Computed values

Formula	Space group	Theory	Lattice contribution to the thermal conductivity along a at 600 K (Boltzmann transport, r2SCAN functional) [W m-1 K-1]	b-axis κl at T = 600 K obtained by solving the BTE with the r²SCAN functional [W m-1 K-1]	κph ∥ c (600 K, BTE, r2SCAN) [W m-1 K-1]	Phonon mean free path at which the normalized cumulative κL reaches 0.5 (BTE with r2SCAN, T = 600 K) [nm]	r2SCAN-BTE orientationally averaged lattice thermal conductivity at 600 K in the isotopically pure limit [W m-1 K-1]	Four-phonon (4ph) share of scattering among the phonons responsible for heat transport at 600 K from the Peierls–Boltzmann equation in r2SCAN [%]
Ga2Si2O7	P2_1/c, #14	DFT-r2SCAN	5.21	5.19	4.43	32.9	5.02	11.3
MgAl2O4 spinel	Fd-3m	DFT-r2SCAN	15.44	15.44	15.44	26.7	15.52	6.2
θ-aluminum(III) oxide	C2/m, #12	DFT-r2SCAN	12.65	22.53	15.03	15.5	16.87	8.0
rock-salt strontium monoxide	Fm-3m, #225	DFT-r2SCAN	5.91	5.91	5.91	39.7	5.91	20.0
calcium-ferrite-type CaGa2O4	Pnma, #62	DFT-r2SCAN	3.49	5.31	3.43	9.5	4.09	7.3
MgZr2O5	Cmcm	DFT-r2SCAN	5.08	4.01	4.84	31.6	4.65	13.9
LaYO2(O2)	Cm	DFT-r2SCAN	4.42	4.36	3.38	14.1	4.07	9.2